gas-phase reaction Sn(OiPr)4 + H2S → Sn(OiPr)3(SH) + iPrOH
functional: r2SCAN-D4//PBE0-D3(BJ)
remark: not checked against measurements
reaction enthalpy ΔHr at T = 298 K: -28.4 kJ mol⁻¹

homogeneous gas reaction in which TaF5 and SiH2Cl2 swap ligands to yield TaHF4 and SiHCl2F
functional: PBE0-D3(BJ)//ωB97X-D3(BJ)
remark: not checked against measurements
enthalpy change of the reaction at 298 K: 29.9 kJ mol⁻¹

gas-phase reaction Mo(MeCp)(CO)2(NO) + H2 → MoH(CO)2(NO) + MeCpH
functional: CCSD(T)//PBE0-D3(BJ)
remark: not checked against measurements
reaction enthalpy ΔHr at T = 298 K: 320.6 kJ mol⁻¹

gas-phase reaction TaCl4(NHtBu) → TaCl4(NH2) + Me2C=CH2
functional: r2SCAN-D4//PBE0-D3(BJ)
remark: not checked against measurements
reaction enthalpy ΔHr at T = 298 K: 58.8 kJ mol⁻¹

gas-phase reaction Pt(acac)2 + H2 → PtH(acac) + Hacac, acac: acetylacetonato
functional: CCSD(T)//PBE0-D3(BJ)
remark: not checked against measurements
reaction enthalpy ΔHr at T = 298 K: 175.2 kJ mol⁻¹

gas-phase protolysis CuCl + CH3CH(CH3)OH → Cu(CH3CH(CH3)O) + HCl
functional: CCSD(T)//ωB97X-D3(BJ)
remark: the same calculation in ωB97M-V missed its lab check on transition metals' reaction enthalpies
enthalpy change of the reaction at 298 K: 112.3 kJ mol⁻¹

gas-phase reaction Ru(EtCp)(dmpd) + Si(NH2)4 → Ru(NHSi(NH2)3)(dmpd) + EtCpH, second reactant: a molecular model of an amino group; surface modeled: silicon nitride; EtCpH: 1-ethylcyclopentadiene, dmpd: 2,4-dimethylpentadienyl
functional: PBE0-D3(BJ)//ωB97X-D3(BJ)
remark: not checked against measurements; the new group bends back onto the metal, which a surface may not allow
enthalpy change of the reaction at 298 K: 160.5 kJ mol⁻¹

gas-phase reaction Ga(NMe2)3 + HF → GaF(NMe2)2 + HNMe2
functional: CCSD(T)//PBE0-D3(BJ)
remark: not checked against measurements
reaction enthalpy ΔHr at T = 298 K: -54.7 kJ mol⁻¹

gas-phase reaction Ni(dmap)2 → NiH(dmap) + CH3N(CH3)CH2C(CH3)O, dmap: 1-dimethylamino-2-propoxide
functional: RPBE//PBE0-D3(BJ)
remark: not checked against measurements; a ground state's spin is unsure
reaction enthalpy ΔrH at T = 298 K: 162.9 kJ mol⁻¹

the gas-phase protolysis HfI4 + HCl → HfClI3 + HI
functional: PW6B95-D3(BJ)//ωB97X-D3(BJ)
remark: the same calculation in ωB97M-V missed its lab check on transition metals' reaction enthalpies
enthalpy change of the reaction at 298 K: -12.7 kJ mol⁻¹

gas-phase reaction GaH2(NiPr2) → GaH3 + iPrN=CMe2
functional: ωB97M-V//PBE0-D3(BJ)
remark: not checked against measurements
reaction enthalpy ΔHr at T = 298 K: 115.5 kJ mol⁻¹
ΔG (298 K, 1 bar): 64 kJ mol⁻¹
ΔG (500 K, 1 bar): 29 kJ mol⁻¹
ΔG (700 K, 1 bar): -5 kJ mol⁻¹

gas-phase abstraction reaction of MoCl4 with CH3 to give MoCl3 and CH3Cl
functional: PW6B95-D3(BJ)//ωB97X-D3(BJ)
remark: the same calculation in ωB97M-V missed its lab check on transition metals' reaction enthalpies
enthalpy change of the reaction at 298 K: -15.7 kJ mol⁻¹

gas-phase reaction Cu(NMe2) → CuH + MeN=CH2
functional: PBE0-D3(BJ)
remark: not checked against measurements
reaction enthalpy ΔHr at T = 298 K: 71.7 kJ mol⁻¹
entropy change of the reaction at 298 K and 1 bar: 142 J/(mol K)

gas-phase reaction SiI3OC(CH3)(CHC(CH3)(O)) → CH3C(O)CHCCH2 + SiI3OH
functional: ωB97M(2)//PBE0-D3(BJ)
remark: not checked against measurements
reaction enthalpy ΔrH at T = 298 K: 137.2 kJ mol⁻¹

gas-phase reaction Y(dmap)3 + H2O → Y(OH)(dmap)2 + Hdmap, dmap: 1-dimethylamino-2-propoxo
functional: r2SCAN-D4//PBE0-D3(BJ)
remark: not checked against measurements
reaction enthalpy ΔHr at T = 298 K: 42.9 kJ mol⁻¹

the gas-phase reaction Al(C2H5)2F → Al(C2H5)(CH2)F + CH3
functional: ωB97M-V//PBE0-D3(BJ)
remark: not checked against measurements
reaction enthalpy ΔrH at T = 298 K: 345.6 kJ mol⁻¹

gas-phase reaction TeH(iBu) → Te + isobutane
functional: PBE0-D3(BJ)
remark: not checked against measurements; spin-orbit coupling is treated only roughly
reaction enthalpy ΔHr at T = 298 K: 77.1 kJ mol⁻¹
entropy change of the reaction at 298 K and 1 bar: 108 J/(mol K)

the gas-phase reaction Rh(acac)(chd) + H2 → RhH(chd) + Hacac, acac: acetylacetonato, chd: 1,3-cyclohexadiene
functional: PBE0-D3(BJ)
remark: not checked against measurements
reaction enthalpy ΔHr at T = 298 K: 162.7 kJ mol⁻¹
entropy change of the reaction at 298 K and 1 bar: 86 J/(mol K)

gas-phase reaction CH3CH2OH + Si(O)(OSiH3)3 → CH2CH2OH + Si(OH)(OSiH3)3, second reactant: a molecular model of a non-bridging oxygen, which is an Si-O radical; surface modeled: silica
functional: PW6B95-D3(BJ)//ωB97X-D3(BJ)
remark: not checked against measurements
enthalpy change of the reaction at 298 K: -77.9 kJ mol⁻¹

gas-phase reaction SiCl(CH3)3 + Si(NH2)4 → Si(CH3)3(NH2) + SiCl(NH2)3, second reactant: a molecular model of an amino group; surface modeled: silicon nitride
functional: PBE0-D3(BJ)//ωB97X-D3(BJ)
remark: not checked against measurements
enthalpy change of the reaction at 298 K: 15.4 kJ mol⁻¹

the gas-phase reaction ZrCl3 → ZrCl2 + Cl
functional: r2SCAN-D4//PBE0-D3(BJ)
remark: not checked against measurements; a ground state's spin is unsure
reaction enthalpy ΔrH at T = 298 K: 513.8 kJ mol⁻¹

gas-phase reaction Al(dmap)Cl2 → Al(dmap)Cl + Cl, dmap: 1-dimethylamino-2-propoxide
functional: RPBE//PBE0-D3(BJ)
remark: not checked against measurements
reaction enthalpy ΔrH at T = 298 K: 475.4 kJ mol⁻¹

gas-phase reaction SiH2Br2 → SiHBr2 + H
functional: CCSD(T)//PBE0-D3(BJ)
remark: not checked against measurements
reaction enthalpy ΔrH at T = 298 K: 377.3 kJ mol⁻¹

gas-phase reaction AlBr2I → AlBrI + Br
functional: rev-vdW-DF2//PBE0-D3(BJ)
remark: not checked against measurements
reaction enthalpy ΔrH at T = 298 K: 381.0 kJ mol⁻¹

gas-phase reaction Ru(EtCp)(dmpd) + Si(NH2)4 → Ru(NHSi(NH2)3)(EtCp) + Hdmpd, second reactant: a molecular model of an amino group; surface modeled: silicon nitride; Hdmpd: 2,4-dimethyl-1,3-pentadiene, dmpd: 2,4-dimethylpentadienyl
functional: r2SCAN-D4//ωB97X-D3(BJ)
remark: not checked against measurements; the new group bends back onto the metal, which a surface may not allow
enthalpy change of the reaction at 298 K: 126.1 kJ mol⁻¹

gas-phase reaction BH2(NiPr2) → BH2(NHiPr) + propene
functional: r2SCAN-D4//PBE0-D3(BJ)
remark: not checked against measurements
reaction enthalpy ΔHr at T = 298 K: 67.2 kJ mol⁻¹

gas-phase silylation Ir(EtCp)(cod) + SiH4 → Ir(SiH3)(cod) + EtCpH, EtCpH: 1-ethylcyclopentadiene, cod: 1,5-cyclooctadiene
functional: PBE0-D3(BJ)//ωB97X-D3(BJ)
remark: not checked against measurements
enthalpy change of the reaction at 298 K: 196.3 kJ mol⁻¹

the gas-phase reaction NbF5 → NbF4 + F
functional: rev-vdW-DF2//PBE0-D3(BJ)
remark: not checked against measurements
reaction enthalpy ΔrH at T = 298 K: 561.7 kJ mol⁻¹

reaction ZrF4(g) + SiH4(g) → Zr(SiH3)F3(g) + HF(g)
functional: ωB97M-V//ωB97X-D3(BJ)
remark: not checked against measurements
enthalpy change of the reaction at 298 K: 227.7 kJ mol⁻¹
free enthalpy of reaction ΔrG at 100 °C and 1 bar: 219.2 kJ mol⁻¹
free enthalpy of reaction ΔrG at 200 °C and 1 bar: 217.2 kJ mol⁻¹
free enthalpy of reaction ΔrG at 300 °C and 1 bar: 215.1 kJ mol⁻¹
free enthalpy of reaction ΔrG at 400 °C and 1 bar: 212.9 kJ mol⁻¹

gas-phase reaction CH3NCNCH3 → CH3NCN + CH3
functional: r2SCAN+rVV10//PBE0-D3(BJ)
reaction enthalpy ΔrH at T = 298 K: 268.4 kJ mol⁻¹

gas-phase reaction AlH(CH3)2 → AlH(CH2) + CH4
functional: ωB97M(2)//PBE0-D3(BJ)
remark: not checked against measurements
reaction enthalpy ΔrH at T = 298 K: 262.2 kJ mol⁻¹

the gas-phase reaction Hf(NHMe)(OMe)3 → HfH(OMe)3 + HN=CH2
functional: ωB97M-V//PBE0-D3(BJ)
remark: not checked against measurements
reaction enthalpy ΔHr at T = 298 K: 191.1 kJ mol⁻¹
ΔG (298 K, 1 bar): 148 kJ mol⁻¹
ΔG (500 K, 1 bar): 116 kJ mol⁻¹
ΔG (700 K, 1 bar): 84 kJ mol⁻¹